First-principles data

monoclinic Ga1 Li1 O8 Se2 (C2/m) by DFT (r2SCAN) => electron effective mass 0.54 m_e
orthorhombic Nb1 O5 V1 (Pnma) by DFT (r2SCAN) => electron effective mass 0.77 m_e